Calculated properties

[PBEsol on HSE06 geometries] m-HfO₂, Sn substituting for Hf neighboring Ti substituting for Hf (SnHf–TiHf), -1 charge state, S = 1/2, symmetry close to C1: net spin on all the Hf atoms = 0.06 electrons, net spin on all the O atoms = 0.13 electrons, net spin on all the Sn atoms = 0.03 electrons, net spin on all the Ti atoms = 0.79 electrons
[r2SCAN on HSE06 geometries] HfZrO₄ (Pc, #7), Sc substituting for Hf neighboring Y substituting for Zr (ScHf–YZr), polar orthorhombic polymorph, (001) planes occupied alternately by hafnium and zirconium, defect with net charge -1, electron spin 1/2 and symmetry close to C1 (remark: this charge is never the stable one): net spin on all the Hf atoms = -0.01 electrons, net spin on all the O atoms = 1.04 electrons, net spin on all the Sc atoms = -0.01 electrons, net spin on all the Y atoms = 0.00 electrons, net spin on all the Zr atoms = -0.01 electrons
[hybrid DFT (HSE06)] α-quartz SiO₂, Hf substituting for Si neighboring Hf substituting for Si (HfSi–HfSi), -1 charge state, S = 1/2, symmetry close to C1: net spin on all the Hf atoms = 0.64 electrons, net spin on all the O atoms = 0.35 electrons, net spin on all the Si atoms = 0.01 electrons
[hybrid DFT (HSE06)] HfSiO₄ (I4₁/amd, #141), Si on the Hf site neighboring Ti substituting for Hf (SiHf–TiHf), spin-1/2 center with charge -1, near-Cs symmetry: net spin on all the Hf atoms = 0.00 electrons, net spin on all the O atoms = 0.07 electrons, net spin on all the Si atoms = 0.01 electrons, net spin on all the Ti atoms = 0.92 electrons